Computed values

According to rev-vdW-DF2, the surface reaction CH₃C(C)CH₂_ads → CH₃C(C)CH_ads + H_ads on single-crystal Ir(111) has a carbon-hydrogen distance in the activated complex (bond being broken) of 1.46 Å, an imaginary frequency of the transition state (magnitude, rigid slab) of 752 cm-1, a net Bader charge of the adsorbate at the transition state of -0.37 e and a ZPVE correction to the forward barrier height of -0.13 eV.
At the rev-vdW-DF2 level, CH₂CHCCH(a) → CHCHCCH(a) + H(a) on the Al-terminated (001) face of θ-CuAl₂ shows a carbon-hydrogen distance in the activated complex (bond being broken) of 1.73 Å, an imaginary frequency of the transition state (magnitude, rigid slab) of 689 cm-1, a net Bader charge of the adsorbate at the transition state of -3.00 e and a ZPVE correction to the forward barrier height of -0.16 eV.
At the rev-vdW-DF2 level, the reaction Ru(CH2CHCHCH2)* → Ru(CH2CHCHCH)* + H* on Ru(0001) precovered with 11.8 O per nm² (1.02 nm² cell) (remark: the barrier may be too high, as the path starts above the reactants' lowest state) shows a carbon-hydrogen distance in the activated complex (bond being broken) of 1.64 Å, an imaginary frequency of the transition state (magnitude, rigid slab) of 796 cm-1, a net Bader charge of the adsorbate at the transition state of 0.50 e and a ZPVE correction to the forward barrier height of -0.18 eV.
According to rev-vdW-DF2, Ta(CH₃)(a) → Ta(CH₂)(a) + H(a) on the Al-terminated (110) face of Al₃Ta (remark: the barrier may be too low, as DFT didn't follow the whole path) has a carbon-hydrogen distance in the activated complex (bond being broken) of 1.57 Å, an imaginary frequency of the transition state (magnitude, rigid slab) of 1073 cm-1, a net Bader charge of the adsorbate at the transition state of -1.00 e and a ZPVE correction to the forward barrier height of -0.12 eV.
According to rev-vdW-DF2, the step in which adsorbed CH₃CH(CH₃)NCH and adsorbed O react to give adsorbed CH₃CH(CH₃)NC and adsorbed OH on Ni(111) has a carbon-hydrogen distance in the activated complex (bond being broken) of 1.39 Å, a transition-state H–O distance for the bond being formed of 1.25 Å, an imaginary frequency of the transition state (magnitude, rigid slab) of 1535 cm-1, a net Bader charge of the adsorbate at the transition state of -1.01 e and a ZPVE correction to the forward barrier height of -0.18 eV.
At the rev-vdW-DF2 level, the surface reaction CHOH_ads → COH_ads + H_ads on CoSi₂(110), Co/Si termination shows a carbon-hydrogen distance in the activated complex (bond being broken) of 1.63 Å, an imaginary frequency of the transition state (magnitude, rigid slab) of 656 cm-1, a net Bader charge of the adsorbate at the transition state of -0.66 e and a ZPVE correction to the forward barrier height of -0.13 eV.
At the rev-vdW-DF2 level, the reaction CH4* → CH3* + H* on Al/Rh-terminated RhAl(110) shows a carbon-hydrogen distance in the activated complex (bond being broken) of 1.60 Å, an imaginary frequency of the transition state (magnitude, rigid slab) of 966 cm-1, a net Bader charge of the adsorbate at the transition state of -0.12 e and a ZPVE correction to the forward barrier height of -0.12 eV.
At the rev-vdW-DF2 level, CH₃CH₂CH₂CH₂* decomposition to CH₃CH₂CH₂CH* + H* on the Si termination of C49-TiSi₂(021) in the a < c < b cell setting shows a carbon-hydrogen distance in the activated complex (bond being broken) of 1.85 Å, an imaginary frequency of the transition state (magnitude, rigid slab) of 232 cm-1, a net Bader charge of the adsorbate at the transition state of -1.32 e and a ZPVE correction to the forward barrier height of -0.17 eV.
According to rev-vdW-DF2, the reaction CH2C(O)CHC(CH2)O* → CH2C(O)CHC(CH)O* + H* on Rh(111) precovered with 3.0 I per nm² (1.01 nm² cell) has a carbon-hydrogen distance in the activated complex (bond being broken) of 1.62 Å, an imaginary frequency of the transition state (magnitude, rigid slab) of 757 cm-1, a net Bader charge of the adsorbate at the transition state of -0.79 e and a ZPVE correction to the forward barrier height of -0.16 eV.
At the rev-vdW-DF2 level, the reaction CH₂CHCH₂(a) → CH₂CCH₂(a) + H(a) on RhSi(011) in the MnP structure with Si termination (axes b < a < c) shows a carbon-hydrogen distance in the activated complex (bond being broken) of 1.72 Å, an imaginary frequency of the transition state (magnitude, rigid slab) of 986 cm-1, a net Bader charge of the adsorbate at the transition state of -0.92 e and a ZPVE correction to the forward barrier height of -0.19 eV.
At the rev-vdW-DF2 level, the surface step CH₃NCH(ads) → CH₂NCH(ads) + H(ads) on CsCl-structured RuSi(110) with mixed Ru/Si termination shows a carbon-hydrogen distance in the activated complex (bond being broken) of 1.55 Å, an imaginary frequency of the transition state (magnitude, rigid slab) of 757 cm-1, a net Bader charge of the adsorbate at the transition state of -1.35 e and a ZPVE correction to the forward barrier height of -0.12 eV.
At the rev-vdW-DF2 level, the reaction Ti(CH3CH(CH3)O)4* → Ti(CH3CH(CH3)O)3(CH3C(CH3)O)* + H* on N/Ti-terminated TiN(100) (remark: the barrier may be too low, as DFT didn't follow the whole path) shows a carbon-hydrogen distance in the activated complex (bond being broken) of 2.13 Å, an imaginary frequency of the transition state (magnitude, rigid slab) of 155 cm-1, a net Bader charge of the adsorbate at the transition state of -0.78 e and a ZPVE correction to the forward barrier height of -0.14 eV.
According to rev-vdW-DF2, the reaction cyclo[CH2CH2CHCHCH]* → CpH* + H* on Si-terminated NbSi2(10-12) (remark: the surface itself rearranges; the barrier may be far too high, as the path may not begin at the reactant's lowest pose) has a carbon-hydrogen distance in the activated complex (bond being broken) of 1.73 Å, an imaginary frequency of the transition state (magnitude, rigid slab) of 616 cm-1, a net Bader charge of the adsorbate at the transition state of -0.85 e and a ZPVE correction to the forward barrier height of -0.18 eV.
According to rev-vdW-DF2, the step in which adsorbed CH₃CC and adsorbed O react to give adsorbed CH₂CC and adsorbed OH on Mo(110) has a carbon-hydrogen distance in the activated complex (bond being broken) of 1.52 Å, a transition-state H–O distance for the bond being formed of 1.15 Å, an imaginary frequency of the transition state (magnitude, rigid slab) of 1040 cm-1, a net Bader charge of the adsorbate at the transition state of -2.10 e and a ZPVE correction to the forward barrier height of -0.15 eV.
At the rev-vdW-DF2 level, CH₂N* → HCN* + H* on the Si-terminated tetragonal MoSi₂(112) surface (remark: the barrier may be too low, as DFT didn't follow the whole path) shows a carbon-hydrogen distance in the activated complex (bond being broken) of 1.69 Å, an imaginary frequency of the transition state (magnitude, rigid slab) of 606 cm-1, a net Bader charge of the adsorbate at the transition state of -2.06 e and a ZPVE correction to the forward barrier height of -0.19 eV.
According to rev-vdW-DF2, CHNH(a) → CNH(a) + H(a) on the Al-terminated (110) face of Al₃Ti has a carbon-hydrogen distance in the activated complex (bond being broken) of 1.50 Å, an imaginary frequency of the transition state (magnitude, rigid slab) of 817 cm-1, a net Bader charge of the adsorbate at the transition state of -2.11 e and a ZPVE correction to the forward barrier height of -0.19 eV.
According to rev-vdW-DF2, H loss from cyclo[CH₂CH₂CH₂CH₂CH₂]* to the surface, giving cyclo[CH₂CH₂CH₂CH₂CH]* + H*, on Co(0001) has a carbon-hydrogen distance in the activated complex (bond being broken) of 1.64 Å, an imaginary frequency of the transition state (magnitude, rigid slab) of 851 cm-1, a net Bader charge of the adsorbate at the transition state of -0.21 e and a ZPVE correction to the forward barrier height of -0.15 eV.
At the rev-vdW-DF2 level, H loss from cyclo[C(CHCH₃)CHCHCHCH]* to the surface, giving cyclo[C(CCH₃)CHCHCHCH]* + H*, on Al/Ni-terminated NiAl(110) shows a carbon-hydrogen distance in the activated complex (bond being broken) of 1.78 Å, an imaginary frequency of the transition state (magnitude, rigid slab) of 735 cm-1, a net Bader charge of the adsorbate at the transition state of -1.50 e and a ZPVE correction to the forward barrier height of -0.14 eV.
At the rev-vdW-DF2 level, the cyclo[CH₂CH₂CH₂CH₂CH](a) → cyclo[CH₂CH₂CH₂CHCH](a) + H(a) step on a Mo₃Si(110) slab with Si termination shows a carbon-hydrogen distance in the activated complex (bond being broken) of 1.66 Å, an imaginary frequency of the transition state (magnitude, rigid slab) of 726 cm-1, a net Bader charge of the adsorbate at the transition state of -0.97 e and a ZPVE correction to the forward barrier height of -0.16 eV.
At the rev-vdW-DF2 level, CH₂CHCH₂(ads) → CH₂CCH₂(ads) + H(ads) on Ni-terminated δ-Ni₂Si(100) (axes b < a < c) shows a carbon-hydrogen distance in the activated complex (bond being broken) of 1.89 Å, an imaginary frequency of the transition state (magnitude, rigid slab) of 492 cm-1, a net Bader charge of the adsorbate at the transition state of -0.66 e and a ZPVE correction to the forward barrier height of -0.21 eV.
At the rev-vdW-DF2 level, CH₃CO* -> CH₂CO* + H* on IrSi(011) with Si termination, in the b < a < c setting shows a carbon-hydrogen distance in the activated complex (bond being broken) of 1.65 Å, an imaginary frequency of the transition state (magnitude, rigid slab) of 731 cm-1, a net Bader charge of the adsorbate at the transition state of -0.73 e and a ZPVE correction to the forward barrier height of -0.17 eV.
At the rev-vdW-DF2 level, the reaction cyclo[C(CH3)CH2CH2CHCH]* → MeCpH* + H* on Si-terminated PtSi(011) (axes b < a < c) (MeCpH: 1-methylcyclopentadiene) shows a carbon-hydrogen distance in the activated complex (bond being broken) of 1.68 Å, an imaginary frequency of the transition state (magnitude, rigid slab) of 599 cm-1, a net Bader charge of the adsorbate at the transition state of -0.83 e and a ZPVE correction to the forward barrier height of -0.17 eV.
At the rev-vdW-DF2 level, the reaction CH* → C* + H* on Al/Co-terminated CoAl(110) shows a carbon-hydrogen distance in the activated complex (bond being broken) of 1.53 Å, an imaginary frequency of the transition state (magnitude, rigid slab) of 841 cm-1, a net Bader charge of the adsorbate at the transition state of -1.50 e and a ZPVE correction to the forward barrier height of -0.11 eV.
According to rev-vdW-DF2, H loss from cyclo[C(CH₂CH₃)CH₂CH₂CH₂CH₂]* to the surface, giving cyclo[C(CH₂CH₃)CH₂CH₂CH₂CH]* + H*, on Al/Ir-terminated IrAl(110) has a carbon-hydrogen distance in the activated complex (bond being broken) of 1.56 Å, an imaginary frequency of the transition state (magnitude, rigid slab) of 772 cm-1, a net Bader charge of the adsorbate at the transition state of -0.23 e and a ZPVE correction to the forward barrier height of -0.11 eV.